Calculated properties

When the P4/nmm LaOBr(001)/Pm-3m BaZrO3(100) interface is calculated with r2SCAN+rVV10 with HSE06 band edges, the valence band step from BaZrO3 to LaOBr is -1.90 eV and the conduction band step from BaZrO3 to LaOBr is -1.56 eV.
We ran r2SCAN+rVV10 on the P-6m2 GaSe(0001)/Cmcm BaPdS2(110) interface and found that its ideal work of separation is 0.285 J/m2, its minimum distance across the interface d_min is 3.43 Å and its interface dipole potential step ΔV is 0.299 eV.
We ran r2SCAN+rVV10 with HSE06 band edges on the I4_1/amd HfSiO4(100)/Imma Zn2SnO4(001) [spinel (100)] interface and found that its valence band step from Zn2SnO4 to HfSiO4 is -2.00 eV and its conduction band step from Zn2SnO4 to HfSiO4 is 2.47 eV.
When Fm-3m Xe(111) on Pc Ag2ZnSiS4(010) is calculated with r2SCAN+rVV10, the ideal work of separation is 0.173 J/m2, the minimum distance across the interface d_min is 3.84 Å and the interface dipole potential step ΔV is -0.184 eV.
We ran r2SCAN+rVV10 on the Fm-3m Ir2P(100)/Fm-3m MgO(100) interface (remark: this method failed a lab check: work of separation) and found that its ideal work of separation is 1.17 J/m2.
We ran r2SCAN+rVV10 on Fm-3m CoSi2(110) on Fm-3m CaS(100) (remark: this method failed a lab check: work of separation) and found that its ideal work of separation is 0.704 J/m2.
When the Pm-3n Nb3Pt(100)/Fm-3m CdF2(110) interface, lattice match 3 is calculated with r2SCAN+rVV10 (remark: this method failed a lab check: work of separation), the ideal work of separation is 2.29 J/m2.
When the Fm-3m MgO(100)/Pnma BiCuS2(001) interface is calculated with r2SCAN+rVV10 with HSE06 band edges, the valence band step from BiCuS2 to MgO is -0.407 eV and the conduction band step from BiCuS2 to MgO is 5.08 eV.
When the P6_3/mcm Sc5Si3(0001)/P6_3mc AlN(10-10) interface is calculated with r2SCAN+rVV10, the minimum distance across the interface d_min is 2.06 Å and the interface dipole potential step ΔV is -0.864 eV.
We ran r2SCAN+rVV10 on the R-3m Sb(0001)/Fm-3m PbF2(111) interface (remark: this method failed a lab check: work of separation) and found that its ideal work of separation is 0.365 J/m2.
We ran HSEsol on NaSi2N3 (P3_1) and found that its calculated band-gap energy is 5.64 eV.
When VSi2 on ZnS(001) is calculated with r2SCAN with HSE06 band edges (remark: this method failed a lab check: a barrier's change between two contacts on one III–V crystal; this method failed a lab check: a barrier's change between two nitrides or other such compounds on Si or Ge), the n-type Schottky barrier height is 1.25 eV and the p-type Schottky barrier height is 2.11 eV.